First-principles data

crystal  symmetry  system  experiment  functional  remark  result
MgZn2O3  Cmc21  -  -  r2SCAN meta-GGA  -  formation enthalpy -2.05 eV per atom
K$_{4}$FrBr$_{5}$  Immm  -  -  HSE06 hybrid DFT  -  calculated band-gap energy 5.14 eV
Zn$_{4}$CdMgS$_{6}$  P3m1  -  -  r2SCAN+D3(BJ)  -  directional harmonic mean hole mass ⟨1/m$_{h}$*⟩⁻¹ 0.643 m_0
ScTlF$_{6}$  R$\bar{3}$  -  -  PET-OMat-S (machine-learned potential)  -  volume per atom 17.1 A^3/atom
Cs$_{2}$SeI$_{4}$  I4/mmm  -1.2% biaxial strain in the (001) plane  -  DFT (PBEsol)  without LO-TO splitting  ω$_{max}$(Γ) 153 1/cm
ordered Zr$_{0.5}$Ti$_{0.5}$Si  P2$_{1}$/m  -  -  DFT (PBEsol)  without LO-TO splitting  ω$_{max}$(Γ) 428 1/cm
La2Co2NiPtAs4  C222  -  -  DFT (PBEsol)  -  bulk modulus 105 GPa
Zn2SnGeO6  R3  -  -  DFT (PBEsol)  without LO-TO splitting  ω$_{max}$(Γ) 637 1/cm
BiZnK$_{2}$Cs$_{2}$P  R3m  -  -  DFT (PBEsol)  -  bulk modulus 12 GPa
LaMg6In2  P4/mmm  -  -  HSE06 hybrid DFT  -  electronic density of states near the Fermi level (within about 0.2 eV) 0.319 states/eV per atom
Ba2TiTaO6  Fm-3m  -  -  DFT (PBEsol)  -  lowest q = 0 optical phonon frequency ν$_{opt}$ (minus sign if imaginary) 122.8 1/cm
Zn$_{3}$HgS$_{2}$Te$_{2}$  P3m1  -  -  WC  -  formation enthalpy -0.40 eV per atom
epsilon1-Cu$_{3}$Ge  Pmmn  -0.75% biaxial strain in the (001) plane  -  DFT (PBEsol)  -  lowest q = 0 optical phonon frequency ν$_{opt}$ (minus sign if imaginary) 101.1 1/cm
VAsO5  P4/nmm  -  -  PET-OMat-S+D3(BJ) (machine-learned potential)  -  elastic stiffness coefficient c$_{44}$ 22.29 GPa; ν$_{H}$ 0.257
ZnCdCa$_{2}$Se$_{4}$  R3m  -  -  HSE06 hybrid DFT  -  CBM effective mass 0.18 m_0
Hg2Be2SSe3  P3m1  -  -  DFT (PBEsol)  -  volume per atom 21.6 A^3/atom
Al$_{5}$PAsSb$_{3}$  R3m  -  -  HSE12+SOC  -  CBM effective mass 0.17 m_0
BaCa3Sn2Bi2  Fmmm  -  -  r2SCAN meta-GGA  -  electronic density of states near the Fermi level (within about 0.4 eV) 0.434 states/eV per atom; highest Γ-point phonon frequency of the simulation cell 166.8 1/cm
ordered AlP$_{0.75}$As$_{0.25}$  Amm2  -  -  DFT-LDA  -  lowest q = 0 optical phonon frequency ν$_{opt}$ (minus sign if imaginary) 85.16 1/cm
C15 Cr$_{2}$Nb  -  +1.5% biaxial strain in the (001) plane  -  BEEF-vdW  -  electronic density of states near the Fermi level (within about 0.2 eV) 1.172 states/eV per atom; E$_{strained}$ − E$_{unstrained}$ 4.011 meV atom⁻¹; mean in-plane stress σ$_{∥}$ (positive = tensile) 3.058 GPa
HfZrPb$_{2}$O$_{6}$  R3m  -  -  HSE06 hybrid DFT  -  volume per atom 14.5 A^3/atom
Zr2InAl  I-4m2  -  -  DFT (PBEsol)  -  volume per atom 20.5 A^3/atom
ZrHfS$_{2}$Se$_{2}$  C2/m  on the lattice of HfVS2Se2  -  rVV10  -  lowest q = 0 optical phonon frequency ν$_{opt}$ (minus sign if imaginary) 63.30 1/cm
Al2Se3  Cc  -2% biaxial strain in the (001) plane  -  r2SCAN meta-GGA  -  longest Al–neighbour distance in the first coordination sphere 2.451 Å; relative change in the (001) interplanar spacing 0.713 %
Ga2SbAs  I-42d  -  GaAs0.5Sb0.5 (alloy, F-43m): band gap = 0.81 eV  DFT (PBEsol)  -  calculated lowest direct bandgap 0.146 eV
HfPb2GeO8  Cmm2  -  -  GW (G0W0@r2SCAN)  -  calculated band-gap energy 1.23 eV
CuCN  R3m  on the lattice of AgCN  -  HSE06+D3  -  lowest q = 0 optical phonon frequency ν$_{opt}$ (minus sign if imaginary) 207.4 1/cm
Ta2Pb  I4/mmm  -  -  HSE06 hybrid DFT  -  volume per atom 19.6 A^3/atom
CuIrBa$_{2}$  R3m  +1.5% biaxial strain in the (0001) plane  -  r2SCAN+SOC  -  electronic density of states near the Fermi level (within about 0.2 eV) 0.526 states/eV per atom; ⟨v$_{F}$⟩ 2.408 10⁵ m/s; E$_{strained}$ − E$_{unstrained}$ 4.466 meV atom⁻¹; mean in-plane stress σ$_{∥}$ (positive = tensile) 1.326 GPa
GaCdCuS$_{3}$  Cm  +3% biaxial strain in the (001) plane  -  PET-OMAD-S (machine-learned potential)  without LO-TO splitting  ω$_{max}$(Γ) 355 1/cm
Si$_{2}$CGe  P$\bar{4}$m2  at 5 GPa  -  r2SCAN meta-GGA  -  electronic density of states near the Fermi level (within about 0.2 eV) 0.143 states/eV per atom; Drude plasma energy ħω_p averaged over directions 2.454 eV; ħω_p,ab 2.604 eV; Drude plasma frequency for light polarized along c 2.123 eV; bulk resistivity × MFP, directional mean 46.50 10⁻¹⁶ Ω m²; basal-plane ρλ 39.93 10⁻¹⁶ Ω m²
CsRbH4N2  Pm  -  -  HSE12  -  calculated band-gap energy 3.79 eV